DFT results

At the r2SCAN+rVV10 level, C_i in Ge4SeS3 (No. 2) (alloy with an ordered atomic arrangement) shows a closest carbon–sulfur distance, charge state +2 of 1.80 Å, a closest carbon–sulfur distance, charge state +1 of 1.76 Å, a closest carbon–sulfur distance, charge state 0 of 1.78 Å, a closest carbon–sulfur distance, charge state -1 of 1.72 Å and a closest carbon–sulfur distance, charge state -2 of 1.74 Å.